First-principles data

optB88-vdW//rev-vdW-DF2 gives the splitting of adsorbed N₂ into 2 adsorbed nitrogen atoms on the ruthenium (0001) surface carrying 5.9 NH species per square nanometer (cell cross-section 1.02 nm^2) (remark: not checked against measurements) a reaction energy relative to isolated adsorbed species, without coadsorbate interactions of -0.56 eV.

HSE06-D3//r²SCAN+rVV10 gives SiMe3(NHSiMe3) adsorbed on bare amorphous InGaZnO4 (molecularly adsorbed at 0.86 per nm²) (remark: not checked against measurements; one small patch, and a learned potential made the glass; a bond of the surface opens) an adsorption energy, negative when adsorption is favourable of -2.36 eV.

rev-vdW-DF2 predicts that SiH₃I(ads) on TiSi(210) (Si-term., b < c < a) (remark: this method missed its lab check) has a surface binding energy of the adsorbate, E_b (negative if bound) of -1.79 eV and an E_form (ref. SiH₄(g), HI(g), H₂(g)) of -2.44 eV.

transition-state theory on rev-vdW-DF2//r²SCAN+rVV10 gives MoCl5 adsorbed on a full inhibitor layer of benzenethiol (bound by PhSH → C6H5* + S* + ½ H2; 2.0 per nm²) on clean W(110) surface (simulation cell cross-section 1.48 nm²) (remark: not checked against measurements; the inhibitors move aside, over an unknown barrier; with estimated vibrations) an activation energy of non-dissociative desorption at 400 °C (Arrhenius) of 1.75 eV, a log10 of the rate constant for non-dissociative desorption in s⁻¹ at 250 °C of 1.8, a log10 of the rate constant for non-dissociative desorption in s⁻¹ at 400 °C of 5.6 and a log10 of the rate constant for non-dissociative desorption in s⁻¹ at 550 °C of 7.9.